DFT results

rhombohedral La2ZnNiO6 (No. 148) was studied in r2SCAN+U, where its strain at the best match to sapphire(0001) that keeps its symmetry equals 10.2 %, its smallest cell that fits sapphire(0001) within 2% equals 190 Å², its strain at the best simple match to Co(0001) that keeps its symmetry equals 10.2 % and its strain at the best simple match to sapphire(0001) equals 10.2 %.